According to SevenNet-0 (machine-learned potential), the point defect N_Se (site 2 of 2) in Pd2SSeTe2 (P3m1) (substitution level 1/6) (remark: doubtful: it includes the strain energy of another functional's geometry) has a substitutional energy of 3.89 eV.
According to DFT-PBEsol, the point defect Sb_Ru (site 2 of 2) in O8PbRu3 (C2/m) (substitution level 1/6) has a mean density of states in a window of roughly ±0.4 eV centred on E_F of 0.572 states/eV per atom.
At the DFT-PBEsol level, a (100) slab of Al3As2P (I-4m2) (9.9 Å thick) shows an average nearest-neighbor distance of 2.399 Å, a height difference between the highest and lowest nuclei in the film of 8.465 Å and a shortest interatomic distance d_min of 2.339 Å.
According to HSE06@PBE, Mo2SSe3 (P3m1) has a computed largest gap near E_F of 1.151 eV and a computed gap between the highest occupied and lowest unoccupied levels of 1.151 eV.
According to DFT-PBEsol, a (101) slab of ThCr2Si2-type BaP2Zn2 (7.6 Å thick) has a surface energy γ of 0.73 J m⁻².
According to DFT-PBEsol, the point defect Va_N^0 in chalcopyrite MgN2Si (I-42d) (periodic cell with 32 atoms) has a largest atomic shift in the host crystal of 0.136 Å.
At the DFT-r2SCAN level, the point defect P_Si (site 2 of 2) in Ge5Si (P3m1) (substitution level 1/6) shows an a of 3.974 Å, a c-axis length of 19.60 Å, a mean dopant-site bond length (CN = 4) of 2.432 Å and a relative change in volume per atom of 0.253 %.
In experiments on bulk GaN (zincblende, F-43m), the band gap is 3.24 eV (300 K, direct). At the HSE06@PBE level, the (110) surface of zinc-blende GaN (F-43m) (15.9 Å film) shows a computed energy band gap of 2.81 eV.
In experiments on CdSe (F-43m), the band gap is 1.7 eV (zincblende, 300 K). According to DFT-PBEsol, zincblende CdSe (F-43m) has a computed energy band gap of 0.48 eV.
At the PET-OMAD-S (machine-learned potential) level, the point defect Va_As^0 in AsAuClLi (Pmmn) (pure-element reservoirs, 32-atom supercell) shows an E_form of 0.95 eV.
At the DFT-r2SCAN level, a neutral Hf-on-Ti antisite in Hf2ZrTiO8 (I-4) (48-atom cell, from the pure elements) (remark: doubtful) shows an E_form of -0.97 eV.
At the DFT-PBEsol level, the point defect Al_Zn in Mg3O5Zn2 (R-3m) (substitution level 1/8) shows an a of 3.004 Å, a c-axis length of 36.71 Å, a mean dopant-site bond length (CN = 6) of 1.975 Å and a relative change in volume per atom of 0.697 %.